Calculated properties

[scalar-relativistic CCSD(T)] single gas-phase pair of neutral C and Ba atoms, state: lowest found, energy reference: free atoms (remark: not checked against measurements): interaction energy (0.15 Å apart) = 10868.8 eV, interaction energy (0.2 Å apart) = 6257.7 eV, interaction energy (0.25 Å apart) = 3866.1 eV, interaction energy (0.3 Å apart) = 2548.0 eV, interaction energy (0.35 Å apart) = 1775.5 eV, interaction energy (0.4 Å apart) = 1283.9 eV
[scalar-relativistic Hartree-Fock] an isolated pair of neutral Zn and Se atoms, lowest electronic state found, relative to the separate atoms (remark: not checked against measurements): interaction energy (0.25 Å apart) = 10375.7 eV, interaction energy (0.3 Å apart) = 6840.7 eV, interaction energy (0.35 Å apart) = 4506.6 eV, interaction energy (0.4 Å apart) = 3096.3 eV, interaction energy (0.45 Å apart) = 2221.1 eV, interaction energy (0.5 Å apart) = 1627.2 eV
[scalar-relativistic ωB97M-V] an isolated pair of neutral Zr and Ru atoms, lowest electronic state found, relative to the separate atoms (remark: not checked against measurements): interaction energy (0.7 Å apart) = 858.8 eV, interaction energy (0.8 Å apart) = 514.5 eV, interaction energy (0.9 Å apart) = 302.8 eV, interaction energy (1 Å apart) = 177.8 eV, interaction energy (1.1 Å apart) = 104.4 eV, interaction energy (1.2 Å apart) = 60.34 eV
[scalar-relativistic ωB97M-V] single gas-phase pair of neutral Cl and Ti atoms, state: lowest found, energy reference: free atoms (remark: not checked against measurements): interaction energy (0.2 Å apart) = 7291.2 eV, interaction energy (0.25 Å apart) = 4691.9 eV, interaction energy (0.3 Å apart) = 3111.2 eV, interaction energy (0.35 Å apart) = 2122.9 eV, interaction energy (0.4 Å apart) = 1504.1 eV, interaction energy (0.45 Å apart) = 1100.4 eV